At the r²SCAN level, Ba2MoN3 (Cmce) shows a ΔHf of -1.00 eV per atom.